Calculated properties

formula  symmetry  system  method  result
trigonal GaAl2BP4(11-20) surface  P3m1, no. 156  film thickness 5.5 Å  GGA-PBEsol  surface energy σ 0.8 J m-2
L12 NbRh3  -  Ta_Rh, 16.7% Ta substitution  TM  electronic density of states near the Fermi level (within about 0.4 eV) 0.656 states/eV per atom